Formula	Space group	System	Theory	Remark	Result
ZnLa2Ca	P4/mmm	ε_biax = +1.6% in the (100) plane	PBEsol+D3(BJ)	-	density of states within about 0.2 eV of the Fermi energy 0.951 states/eV per atom; average electron speed at the Fermi level 2.510 10⁵ m/s; strain energy 1.772 meV per atom; ⟨σ∥⟩ (tension positive) 0.661 GPa
AlNb2W	P4/mmm	-	PBEsol	-	density of states within about 0.2 eV of the Fermi energy 0.739 states/eV per atom; average electron speed at the Fermi level 3.131 10⁵ m/s; isotropic shear modulus μ (Hill approximation) 75.79 GPa; Young's modulus (Voigt–Reuss–Hill average) 200.8 GPa; elastic constant C11 270.1 GPa; elastic constant C12 164.0 GPa
VSn2S2Se4	P3m1	on the lattice of TaSn2S2Se4	r2SCAN+rVV10	-	density of states within about 0.2 eV of the Fermi energy 0.295 states/eV per atom; spin polarization near the Fermi level 63.13 %; highest spin moment of any atom 1.435 μB
RhSn2	Fm-3m	+1% biaxial strain in the (001) plane	HISS	-	density of states within about 0.2 eV of the Fermi energy 0.294 states/eV per atom; average electron speed at the Fermi level 10.41 10⁵ m/s; strain energy 2.470 meV per atom; ⟨σ∥⟩ (tension positive) 1.717 GPa
In2As	P63/mmc	-	r2SCAN+SOC	doubtful	density of states within about 0.2 eV of the Fermi energy 0.327 states/eV per atom
VMgSi	P4/nmm	P = 4 GPa	MS-PBEl	-	density of states within about 0.2 eV of the Fermi energy 0.523 states/eV per atom
AlAgZr	P-6m2	[0001] axis strained uniaxially by +0.75%	LAK	-	density of states within about 0.2 eV of the Fermi energy 0.548 states/eV per atom; average electron speed at the Fermi level 4.180 10⁵ m/s; strain energy 0.221 meV per atom; uniaxial stress (tension positive) 0.724 GPa
SnCu2SiP4	I-4	-	r2SCAN+D3(BJ)	-	density of states within about 0.2 eV of the Fermi energy 0.474 states/eV per atom